Calculated properties

## Cr$_{3}$(PO$_{4}$)$_{2}$ (P2$_{1}$/c), T = 600 K
r²SCAN+U results
lattice thermal conductivity κ$_{L}$ in the a direction: 2.8 W/m-K
lattice thermal conductivity along the b axis: 2.9 W/m-K
lattice thermal conductivity along the c axis: 3.3 W/m-K

## MgS2 (Pa-3), at 600 K
r2SCAN results
κ$_{L}$: 5.4 W/m-K
lattice thermal conductivity without isotope scattering: 5.5 W/m-K
lattice contribution to the thermal conductivity with 100 nm grains: 4.4 W/m-K
lattice heat diffusivity: 2.6 mm²/s
volumetric specific heat at constant volume: 2.11 MJ/(m³ K)
anharmonic linewidth/frequency (heat-capacity-weighted, %): 3.3

## NaPdPS$_{4}$ (I4/mcm), T = 300 K
r2SCAN results
lattice thermal conductivity κ$_{L}$ in the a direction: 0.64 W/m-K
lattice thermal conductivity along the b axis: 0.64 W/m-K
lattice thermal conductivity along the c axis: 4.2 W/m-K

## NbO(AsO$_{4}$) (P4/n), T = 600 K
r2SCAN results
lattice thermal conductivity κ$_{L}$ in the a direction: 5.2 W/m-K
lattice thermal conductivity along the b axis: 5.2 W/m-K
lattice thermal conductivity along the c axis: 3.1 W/m-K

## MgGaON (Pca2$_{1}$), T = 600 K
r2SCAN results
lattice thermal conductivity κ$_{L}$ in the a direction: 24 W/m-K
lattice thermal conductivity along the b axis: 18 W/m-K
lattice thermal conductivity along the c axis: 29 W/m-K

## CrTeSe4 (P2/m), at 300 K
r²SCAN+rVV10 results
remark: metallic, and in good metals electrons carry most of the heat; the lattice part leaves out scattering by electrons, so may be too high
κ$_{L}$: 8.3 W/m-K
lattice thermal conductivity without isotope scattering: 8.5 W/m-K
lattice contribution to the thermal conductivity with 100 nm grains: 5.1 W/m-K
lattice heat diffusivity: 5.0 mm²/s
volumetric specific heat at constant volume: 1.65 MJ/(m³ K)
anharmonic linewidth/frequency (heat-capacity-weighted, %): 0.91

## CaAl2Si2-type BaMg2As2 (P-3m1), at 300 K
r²SCAN+rVV10 results
κ$_{L}$: 6.7 W/m-K
lattice thermal conductivity without isotope scattering: 6.8 W/m-K
lattice contribution to the thermal conductivity with 100 nm grains: 4.2 W/m-K
lattice heat diffusivity: 4.6 mm²/s
volumetric specific heat at constant volume: 1.46 MJ/(m³ K)
anharmonic linewidth/frequency (heat-capacity-weighted, %): 0.97

## rhombohedral Ni$_{3}$C, T = 600 K
r2SCAN results
remark: metallic, and in good metals electrons carry most of the heat; by r2SCAN, their part is 26 W/(m K) at 300 K; the lattice part leaves out scattering by electrons, so may be too high
κ$_{L}$: 3.2 W/m-K
lattice thermal conductivity without isotope scattering: 3.2 W/m-K
lattice contribution to the thermal conductivity with 100 nm grains: 2.9 W/m-K
lattice heat diffusivity: 0.79 mm²/s
volumetric specific heat at constant volume: 4.07 MJ/(m³ K)
anharmonic linewidth/frequency (heat-capacity-weighted, %): 3.0

## Ba4Mn3ScO12 (R-3m), at 600 K
r²SCAN+U results
lattice thermal conductivity κ$_{L}$ in the a direction: 2.0 W/m-K
lattice thermal conductivity along the b axis: 2.0 W/m-K
lattice thermal conductivity along the c axis: 2.5 W/m-K

## AlCr$_{2}$VO$_{6}$ (R3), T = 300 K
r²SCAN+U results
κ$_{L}$: 26 W/m-K
lattice thermal conductivity without isotope scattering: 26 W/m-K
lattice contribution to the thermal conductivity with 100 nm grains: 14 W/m-K
lattice heat diffusivity: 8.5 mm²/s
volumetric specific heat at constant volume: 3.05 MJ/(m³ K)
anharmonic linewidth/frequency (heat-capacity-weighted, %): 0.74

## Ba$_{2}$Sc$_{2}$O$_{5}$ (Pbam), T = 300 K
r2SCAN results
κ$_{L}$: 4.2 W/m-K
lattice thermal conductivity without isotope scattering: 4.2 W/m-K
lattice contribution to the thermal conductivity with 100 nm grains: 3.0 W/m-K
lattice heat diffusivity: 1.9 mm²/s
volumetric specific heat at constant volume: 2.20 MJ/(m³ K)
anharmonic linewidth/frequency (heat-capacity-weighted, %): 2.5

## GaO (Imm2), at 600 K
r2SCAN results
lattice thermal conductivity κ$_{L}$ in the a direction: 18 W/m-K
lattice thermal conductivity along the b axis: 9.9 W/m-K
lattice thermal conductivity along the c axis: 14 W/m-K